Computed values

Ga2Sb (P63/mmc), +2.4% uniaxial strain along [0001], other dimensions held
functional: HSE06
remark: without LO-TO splitting
top zone-centre optical mode: 131 cm⁻¹

calcium lanthanum palladium arsenide (CaLaPd2As2) (P-3m1, #164)
functional: HSE12s+SOC
calculated VBM–CBM gap: 0.0 eV